Calculated properties

Within PBE+U, Tl3BiV2O8 (space group P-3m1) is found to have a magnetization M of 0.00 μ_B/atom.
Within PBE, Ag3Br2Cl2Li (space group No. 99) (-2% uniaxial strain along [100]) is found to have a c of 11.50 Å, a mass density of 5.082 g cm⁻³, a mean distance to the closest neighbouring atom of 2.694 Å, a smallest first-neighbour distance of chlorine of 2.436 Å, a longest Cl–X distance (X = first-shell neighbor) of 2.829 Å and an average lateral strain of 0.970 %.
Within PBE, MgLa3 (space group Pm-3m) is found to have an electronic density of states near the Fermi level (within about 0.2 eV) of 1.318 states/eV per atom.
ordered CdS0.875Se0.125 (space group No. 156) was studied in PW91, where its cell volume per atom equals 26.0 Å³ per atom.
CdHfCl6 (space group R-3m) was studied in PBE, where its theoretical Eg^dir equals 3.774 eV.
Within PBEsol, TiNbO4 (space group P-4m2) (remark: doubtful: it includes the strain energy of another functional's geometry) is found to have a heat of formation of -2.76 eV per atom.
A 2D slab of ordered Hf0.75Ti0.25Se2 (+0.5% uniaxial strain in its plane, at right angles to a shortest lattice vector) was studied in rev-vdW-DF2, where its elastic strain energy equals 0.194 meV per atom and its uniaxial stress (tension positive) equals 0.341 N/m.
Fe2Pt2PdNi3 (space group Pmm2) was studied in r2SCAN (remark: doubtful: it includes the strain energy of another functional's geometry), where its heat of formation equals -0.20 eV per atom.
Within LDA, Janus SnSSe (space group P3m1) is found to have a heat of formation of -0.46 eV per atom.
Within MACE-MPA-0 (machine-learned potential), AlB2P2As (space group P3m1) (+3% biaxial strain in the (10-10) plane) is found to have an elastic strain energy of 10.34 meV per atom and an average in-plane normal stress (+ tensile, − compressive) of 3.546 GPa.
HfN5Nb2TaZr (space group No. 44) (+3.6% shear strain between [001] and [100]) was studied in r2SCAN, where its mean distance to the closest neighbouring atom equals 2.186 Å, its smallest first-neighbour distance of nitrogen equals 2.149 Å and its longest N–X distance (X = first-shell neighbor) equals 2.382 Å.
Within rev-vdW-DF2, ordered W0.5Mo0.5SbCl (space group No. 187) is found to have an electronic density of states near the Fermi level (within about 0.2 eV) of 0.865 states/eV per atom.
AlBi2LuO6 (space group No. 123) was studied in MACE-MPA-0 (machine-learned potential), where its heat of formation equals -2.10 eV per atom.
Within PBEsol, Ni3Si (space group No. 221) (on the lattice of PtNi3) is found to have a magnetization M of 0.00 μ_B/atom.
GaInN2 (space group P3m1) was studied in PET-OMAD-S (machine-learned potential), where its cell volume per atom equals 13.4 Å³ per atom.
Within PBEsol, CoF4Ni (space group No. 14) is found to have a heat of formation of -1.66 eV per atom.